Simulation summary

Within harmonic transition-state theory on r2SCAN+rVV10//rev-vdW-DF2, the reaction Mo(CH2CHCH2)Cp(CO)* → MoCp(CO)* + CH2CHCH2* on Mo(321) (remark: the same calculation in rev-vdW-DF2 missed its lab check on barriers) is found to have a log10(k1/s⁻¹), forward step, T = 200 °C of 7.9, a log10(k1/s⁻¹), forward step, T = 300 °C of 8.9, a log10(k1/s⁻¹), forward step, T = 400 °C of 9.6 and a lg(k_rev/s⁻¹) at 300 °C, site-normalised, unit coverages of 3.4.

Within harmonic transition-state theory on rev-vdW-DF2, the reaction SiCl3* → SiCl2* + Cl* on Si-terminated ZrSi2(021) (axes c < a < b) (remark: this method missed its lab check on barriers; the barrier may be too low, as DFT didn't follow the whole path) is found to have a log10(k1/s⁻¹), forward step, T = 200 °C of 9.2, a log10(k1/s⁻¹), forward step, T = 300 °C of 9.7, a log10(k1/s⁻¹), forward step, T = 400 °C of 10.1 and a lg(k_rev/s⁻¹) at 300 °C, site-normalised, unit coverages of 3.9.

Within harmonic transition-state theory on RPBE//rev-vdW-DF2, the step in which adsorbed CH₂C(N)CHO and adsorbed O react to give adsorbed CH₂C(N)CO and adsorbed OH on Cu(111) is found to have a log10 k_fwd (s⁻¹ per site, unit coverages) at 200 °C of 0.8, a log10 k_fwd (s⁻¹ per site, unit coverages) at 300 °C of 3.1, a log10 k_fwd (s⁻¹ per site, unit coverages) at 400 °C of 4.8 and a lg(k_rev/s⁻¹) at 300 °C, site-normalised, unit coverages of 4.5.

Within harmonic transition-state theory on rev-vdW-DF2, the reaction Cu(acac)2* → Cu(CH3C(O)CHC(CH2)O)(acac)* + H* on Al-terminated θ-CuAl2(001) precovered with 21.9 Cu per nm² (1.83 nm² cell, acac: acetylacetonate) (remark: this method missed its lab check on clean surfaces' barriers; the surface itself rearranges; the layer rearranges into a lower form than its reference; an adsorbed state may be short-lived; it may split as it lands; counts from the reactant's rearranged layer; the top may be too high, as its layer is in a higher form than the reactant's; the layer is metastable; may be too fast, as any rise to the separated fragments isn't counted) is found to have a log10(k1/s⁻¹), forward step, T = 200 °C of 3.1, a log10(k1/s⁻¹), forward step, T = 300 °C of 4.6 and a log10(k1/s⁻¹), forward step, T = 400 °C of 5.7.

Within harmonic transition-state theory on r2SCAN+rVV10//rev-vdW-DF2, the formation of Ta(HBr)(NH)Br₂* from Ta(NH₂)Br₃* on the N-terminated (101̄1) facet of ε-phase TaN (remark: the same calculation in rev-vdW-DF2 missed its lab check on barriers; only an estimate, as no saddle converged) is found to have a log10(k1/s⁻¹), forward step, T = 200 °C of -5.4, a log10(k1/s⁻¹), forward step, T = 300 °C of -2.0, a log10(k1/s⁻¹), forward step, T = 400 °C of 0.3 and a lg(k_rev/s⁻¹) at 300 °C of 7.7.

Within harmonic transition-state theory on RPBE//rev-vdW-DF2, the reaction Ti(CH3CH(CH3)O)(CH3C(CH3)O)* → Ti(CH3CH(CH3)O)* + CH3C(CH3)O* on Si-terminated C54-TiSi2(111) (remark: the barrier may be too low, as DFT didn't follow the whole path) is found to have a log10(k1/s⁻¹), forward step, T = 200 °C of 5.1, a log10(k1/s⁻¹), forward step, T = 300 °C of 6.6, a log10(k1/s⁻¹), forward step, T = 400 °C of 7.6 and a lg(k_rev/s⁻¹) at 300 °C, site-normalised, unit coverages of 9.0.

Within harmonic transition-state theory on r2SCAN+rVV10//rev-vdW-DF2, the elementary step MoCl₄* + SiI₃* → MoCl₃* + SiClI₃* on Si-terminated tetragonal MoSi₂(112) (remark: the same calculation in rev-vdW-DF2 missed its lab check on barriers; the surface itself rearranges; further bonds break past the saddle) is found to have a log10 k_fwd (s⁻¹ per site, unit coverages) at 200 °C of 6.3, a log10 k_fwd (s⁻¹ per site, unit coverages) at 300 °C of 7.4 and a log10 k_fwd (s⁻¹ per site, unit coverages) at 400 °C of 8.2.

the elementary step Al(CH₃)₃Cl* → Al(CH₃)₃* + Cl* at the Al/Ir-terminated (110) surface of IrAl was studied in harmonic transition-state theory on rev-vdW-DF2 (remark: this method missed its lab check on barriers; further bonds break past the saddle), where its log10(k1/s⁻¹), forward step, T = 200 °C equals 11.2, its log10(k1/s⁻¹), forward step, T = 300 °C equals 11.5 and its log10(k1/s⁻¹), forward step, T = 400 °C equals 11.7.

Within harmonic transition-state theory on RPBE//rev-vdW-DF2, the decomposition of surface-bound CN to surface-bound carbon and nitrogen atoms on aluminum/cobalt-terminated CoAl(110) is found to have a log10(k1/s⁻¹), forward step, T = 200 °C of -10.9, a log10(k1/s⁻¹), forward step, T = 300 °C of -6.9, a log10(k1/s⁻¹), forward step, T = 400 °C of -4.0 and a lg(k_rev/s⁻¹) at 300 °C, site-normalised, unit coverages of -3.0.

the step in which adsorbed CH₃CH and adsorbed O react to give adsorbed CH₂CH and adsorbed OH on Rh(111) was studied in harmonic transition-state theory on RPBE//rev-vdW-DF2, where its log10 k_fwd (s⁻¹ per site, unit coverages) at 200 °C equals -2.4, its log10 k_fwd (s⁻¹ per site, unit coverages) at 300 °C equals 0.2, its log10 k_fwd (s⁻¹ per site, unit coverages) at 400 °C equals 2.1 and its lg(k_rev/s⁻¹) at 300 °C, site-normalised, unit coverages equals 3.9.

the decomposition of surface-bound SiBrCH₃ to surface-bound CH₃ and SiBr on silicon-terminated Mo₃Si(110) was studied in harmonic transition-state theory on r2SCAN+rVV10//rev-vdW-DF2 (remark: the same calculation in rev-vdW-DF2 missed its lab check on barriers), where its log10(k1/s⁻¹), forward step, T = 200 °C equals -2.0, its log10(k1/s⁻¹), forward step, T = 300 °C equals 0.5, its log10(k1/s⁻¹), forward step, T = 400 °C equals 2.2 and its lg(k_rev/s⁻¹) at 300 °C, site-normalised, unit coverages equals 2.2.

the reaction RuCp2* → Ru(Cp)* + (Cp)* on Ru(0001) precovered with 5.0 O per nm² (1.59 nm² cell) was studied in harmonic transition-state theory on r2SCAN+rVV10//rev-vdW-DF2 (remark: the same calculation in rev-vdW-DF2 missed its lab check on clean surfaces' barriers; DFT didn't follow the whole path; may be too fast, as any rise to the separated fragments isn't counted), where its log10(k1/s⁻¹), forward step, T = 200 °C equals -2.3, its log10(k1/s⁻¹), forward step, T = 300 °C equals 0.2, its log10(k1/s⁻¹), forward step, T = 400 °C equals 2.0 and its log₁₀ of the reaction probability per gas-surface collision at 300 °C, without blocking by the layer equals -4.9.